First-principles data

We ran r²SCAN on a two-dimensional crystal of Br6Ca2Pb and found that its VBM depth below vacuum is 7.4 eV. We ran r²SCAN on the (010) surface of W7Ag in Cmmm (6.6 Å film) and found that its calculated energy gap is 0.0 eV. When Fe4Ni3Pt in I4/mmm is calculated with MACE-MPA-0 (machine-learned potential), the mean atomic volume is 12 A^3/atom. We ran r²SCAN on indium-site magnesium (Mg(In)) (next to 1 P and 3 Sb) in ordered In0.4Al0.6P0.6Sb0.4 in #160 (1 of 8 replaced) (remark: doubtful: the moment doesn't fit the electron count, so bands are partly filled on this k-mesh) and found that its total spin magnetic moment of the cell is 0.556 Bohr magnetons and its largest local spin magnetic moment μ_spin is 0.071 Bohr magnetons. We ran r²SCAN on ordered NbW0.2Mo0.8 in #123 and found that its mean atomic volume is 17 A^3/atom. When MnPt6Y in #123 is calculated with r²SCAN, the density of states within about 0.4 eV of the Fermi energy is 0.694 states/eV per atom, the spin polarisation of the electronic states near the Fermi level is 6.25 % and the largest local spin magnetic moment μ_spin is 4.214 Bohr magnetons. We ran LDA on germanium-site magnesium (Mg(Ge)) in A15 GeV3 (1 of 8 replaced) (remark: doubtful: it includes the strain energy of another functional's geometry) and found that its energy of substitution is 3.5 eV. When a (100)-oriented slab of NbPd (slab thickness of about 9 Å, indexed in the ordered cell, Nb atoms nearest the surface replaced with Hf) is calculated with GGA-PBEsol, the average nearest-neighbour interatomic distance is 2.688 Å, the out-of-plane distance between the outermost atoms is 6.771 Å and the shortest interatomic distance between a substituted site and the remainder of the film is 2.700 Å.